Simulation summary

formula, system, theory, remark, mean O-host bond distance (O in the 6th atomic layer) [Å]
clean AlAs(110), "neutral O atom on As's site, 1.36 nm² cell", r2SCAN+rVV10, the dopant has lost some of that site's bonds, 1.90